Boltzmann equation in r2SCAN predicts that pyrochlore Lu2Pt2O7 (temperature: 300) has an average κL (r2SCAN, 300 K) of 15.0 W m⁻¹ K⁻¹, a lowest principal lattice thermal conductivity at 300 K from the phonon Boltzmann equation with r2SCAN force constants of 14.99 W m⁻¹ K⁻¹, a ratio of largest to smallest principal lattice thermal conductivity at 300 K from the phonon Boltzmann equation at the r²SCAN level of 1.00, a ⟨Γ/ω⟩ (phonon BTE, r2SCAN, 300 K) of 1.40 % and a coherence fraction κC/(κP + κC) at 300 K from r2SCAN BTE calculations of 3.00 %. Boltzmann equation in r2SCAN gives Pt3SnO8 (P2/m, No. 10) (temperature: 300) an average κL (r2SCAN, 300 K) of 42.9 W m⁻¹ K⁻¹, a lowest principal lattice thermal conductivity at 300 K from the phonon Boltzmann equation with r2SCAN force constants of 35.20 W m⁻¹ K⁻¹, a ratio of largest to smallest principal lattice thermal conductivity at 300 K from the phonon Boltzmann equation at the r²SCAN level of 1.56, a ⟨Γ/ω⟩ (phonon BTE, r2SCAN, 300 K) of 0.50 % and a coherence fraction κC/(κP + κC) at 300 K from r2SCAN BTE calculations of 0.49 %. Boltzmann equation in r2SCAN predicts that TiSn3O8 (Cmmm, No. 65) (temperature: 300) has an average κL (r2SCAN, 300 K) of 22.6 W m⁻¹ K⁻¹, a lowest principal lattice thermal conductivity at 300 K from the phonon Boltzmann equation with r2SCAN force constants of 18.65 W m⁻¹ K⁻¹, a ratio of largest to smallest principal lattice thermal conductivity at 300 K from the phonon Boltzmann equation at the r²SCAN level of 1.44, a ⟨Γ/ω⟩ (phonon BTE, r2SCAN, 300 K) of 1.30 % and a coherence fraction κC/(κP + κC) at 300 K from r2SCAN BTE calculations of 2.00 %. Boltzmann equation in r2SCAN predicts that FeGa2Al (P-421m) (temperature: 300) has an average κL (r2SCAN, 300 K) of 6.12 W m⁻¹ K⁻¹, a lowest principal lattice thermal conductivity at 300 K from the phonon Boltzmann equation with r2SCAN force constants of 5.27 W m⁻¹ K⁻¹, a ratio of largest to smallest principal lattice thermal conductivity at 300 K from the phonon Boltzmann equation at the r²SCAN level of 1.24, a ⟨Γ/ω⟩ (phonon BTE, r2SCAN, 300 K) of 1.10 % and a coherence fraction κC/(κP + κC) at 300 K from r2SCAN BTE calculations of 3.97 %. Boltzmann equation in r2SCAN predicts that LaSm3O4Te2 (P4mm, No. 99) (temperature: 300) has an average κL (r2SCAN, 300 K) of 5.4 W m⁻¹ K⁻¹, a lowest principal lattice thermal conductivity at 300 K from the phonon Boltzmann equation with r2SCAN force constants of 1.95 W m⁻¹ K⁻¹, a ratio of largest to smallest principal lattice thermal conductivity at 300 K from the phonon Boltzmann equation at the r²SCAN level of 3.64, a ⟨Γ/ω⟩ (phonon BTE, r2SCAN, 300 K) of 1.64 % and a coherence fraction κC/(κP + κC) at 300 K from r2SCAN BTE calculations of 3.29 %. Boltzmann equation in r2SCAN predicts that BeSiP2 (I-42d) (temperature: 300) has an average κL (r2SCAN, 300 K) of 126.5 W m⁻¹ K⁻¹, a lowest principal lattice thermal conductivity at 300 K from the phonon Boltzmann equation with r2SCAN force constants of 123.90 W m⁻¹ K⁻¹, a ratio of largest to smallest principal lattice thermal conductivity at 300 K from the phonon Boltzmann equation at the r²SCAN level of 1.06, a ⟨Γ/ω⟩ (phonon BTE, r2SCAN, 300 K) of 0.24 % and a coherence fraction κC/(κP + κC) at 300 K from r2SCAN BTE calculations of 0.39 %. Boltzmann equation in r2SCAN predicts that MgNb6O16 (P1) (temperature: 300) has an average κL (r2SCAN, 300 K) of 4.29 W m⁻¹ K⁻¹, a lowest principal lattice thermal conductivity at 300 K from the phonon Boltzmann equation with r2SCAN force constants of 3.01 W m⁻¹ K⁻¹, a ratio of largest to smallest principal lattice thermal conductivity at 300 K from the phonon Boltzmann equation at the r²SCAN level of 1.80, a mean relative phonon linewidth at 300 K (r2SCAN) of 2.4 % and a coherence fraction κC/(κP + κC) at 300 K from r2SCAN BTE calculations of 19.81 %. Boltzmann equation in r2SCAN gives monoclinic GaAlO3 (C2/m) (temperature: 300) an average κL (r2SCAN, 300 K) of 26.5 W m⁻¹ K⁻¹, a lowest principal lattice thermal conductivity at 300 K from the phonon Boltzmann equation with r2SCAN force constants of 19.20 W m⁻¹ K⁻¹, a ratio of largest to smallest principal lattice thermal conductivity at 300 K from the phonon Boltzmann equation at the r²SCAN level of 1.93, a ⟨Γ/ω⟩ (phonon BTE, r2SCAN, 300 K) of 0.90 % and a coherence fraction κC/(κP + κC) at 300 K from r2SCAN BTE calculations of 1.00 %. Boltzmann equation in r2SCAN predicts that Ca2Se7O16 (P1) (temperature: 300) has an average κL (r2SCAN, 300 K) of 0.69 W m⁻¹ K⁻¹, a lowest principal lattice thermal conductivity at 300 K from the phonon Boltzmann equation with r2SCAN force constants of 0.53 W m⁻¹ K⁻¹, a ratio of largest to smallest principal lattice thermal conductivity at 300 K from the phonon Boltzmann equation at the r²SCAN level of 1.49, a ⟨Γ/ω⟩ (phonon BTE, r2SCAN, 300 K) of 5.62 % and a coherence fraction κC/(κP + κC) at 300 K from r2SCAN BTE calculations of 49.92 %. Boltzmann equation in r2SCAN gives CuAlSi2As4 (I-4) (temperature: 300) an average κL (r2SCAN, 300 K) of 31.0 W m⁻¹ K⁻¹, a lowest principal lattice thermal conductivity at 300 K from the phonon Boltzmann equation with r2SCAN force constants of 28.63 W m⁻¹ K⁻¹, a ratio of largest to smallest principal lattice thermal conductivity at 300 K from the phonon Boltzmann equation at the r²SCAN level of 1.13, a ⟨Γ/ω⟩ (phonon BTE, r2SCAN, 300 K) of 0.48 % and a coherence fraction κC/(κP + κC) at 300 K from r2SCAN BTE calculations of 0.44 %. Boltzmann equation in r2SCAN predicts that ThNiSn (P63mc, No. 186) (temperature: 300) has an average κL (r2SCAN, 300 K) of 2.27 W m⁻¹ K⁻¹, a lowest principal lattice thermal conductivity at 300 K from the phonon Boltzmann equation with r2SCAN force constants of 2.21 W m⁻¹ K⁻¹, a ratio of largest to smallest principal lattice thermal conductivity at 300 K from the phonon Boltzmann equation at the r²SCAN level of 1.09, a ⟨Γ/ω⟩ (phonon BTE, r2SCAN, 300 K) of 1.46 % and a coherence fraction κC/(κP + κC) at 300 K from r2SCAN BTE calculations of 12.30 %. Boltzmann equation in r2SCAN predicts that CdAl4P4S (R3m, No. 160) (temperature: 300) has an average κL (r2SCAN, 300 K) of 21.5 W m⁻¹ K⁻¹, a lowest principal lattice thermal conductivity at 300 K from the phonon Boltzmann equation with r2SCAN force constants of 7.03 W m⁻¹ K⁻¹, a ratio of largest to smallest principal lattice thermal conductivity at 300 K from the phonon Boltzmann equation at the r²SCAN level of 4.09, a ⟨Γ/ω⟩ (phonon BTE, r2SCAN, 300 K) of 0.57 % and a coherence fraction κC/(κP + κC) at 300 K from r2SCAN BTE calculations of 0.61 %.